Computed values

ScRhTe (F-43m) / optB86b-vdW / lowest optical phonon frequency at Γ (imaginary shown as negative): 170.8 cm⁻¹
ZrTiGe (P4/nmm) / PBEsol+DMFT / largest local d moment surviving at long times in the paramagnet: 0.316 μB / max. d-shell μ_inst: 1.661 μB / quasi-particle mass in units of the bare band mass: 1.258
P₂S₃ (No. 62) / PET-OMat-S+D3(BJ) (machine-learned potential) (remark: without LO-TO splitting) / highest Γ-point phonon frequency: 521 cm⁻¹
intermetallic W₃Mn (No. 65) / AM05 / density of electronic states g(E) within roughly 0.2 eV on either side of the Fermi level: 0.668 states/eV per atom / avg. Fermi velocity vF: 4.627 10⁵ m/s / DOS spin polarization near EF: 30.83 % / largest local magnetic moment (spin contribution): 1.631 μB
intermetallic FrRb₂Ag₃Bi₂ (No. 166) / B1WC / calculated direct gap Eg,dir: 1.902 eV
Sr₂Cr₃As₂O₂ (No. 119), (001) biaxial strain, ε = -3% / DFT-LDA / calculated bandgap energy: 0.00 eV
BaCu2Al (R-3m), +1.5% uniaxial strain along [0001] / HSE06 hybrid DFT / calculated bandgap energy: 0.00 eV
barium tin lead oxide (Ba₂SnPbO₆) (No. 12) / HSE06 hybrid DFT (remark: doubtful) / directional harmonic mean hole mass ⟨1/mh*⟩⁻¹: 0.619 mₑ